Task: estimate the DFT-r2SCAN result for A-type Ho2O3.
Answer: enthalpy of formation -3.90 eV/atom
As measured, Ho2O3 (C-type, Ia-3) has a formation enthalpy of -1880.7 kJ/mol (298 K).